Calculated properties

Within DFT-PBEsol, ZrZn₂ (space group P-62m, No. 189) (remark: doubtful) is found to have an ab-plane electron-phonon resistivity at 300 K of 95.12 μΩ cm, a c-axis resistivity due to electron-phonon scattering at 300 K of 61.21 μΩ cm, an electron-phonon coupling constant λ of 0.237 and an electron MFP at 300 K of 6.292 nm.
Within DFT-PBEsol, V2Ta (space group P-3m1) is found to have an ab-plane electron-phonon resistivity at 300 K of 38.53 μΩ cm, a c-axis resistivity due to electron-phonon scattering at 300 K of 31.32 μΩ cm, an electron-phonon coupling constant λ of 1.416 and an electron MFP at 300 K of 1.545 nm.